Simulation summary

Ta₆GeSe₁₁ [P6̄2m, #189], closely spaced impurity pair by r2SCAN+D3(BJ) → shortest Ge···Ge pair distance d_min 2.774 angstrom
In₂Ga₅GeP₂Sb₆ [P1, #1], closely spaced impurity pair by r2SCAN → shortest Ge···Ge pair distance d_min 4.483 angstrom
Bi₆O₃GeS₅ [Cmme, #67], dopant pair: middle by r2SCAN+rVV10 → shortest Ge···Ge pair distance d_min 6.464 angstrom
Ti₉Ge₂Te₁₆ [Cm, #8], closely spaced impurity pair by r2SCAN+rVV10 → shortest Ge···Ge pair distance d_min 3.269 angstrom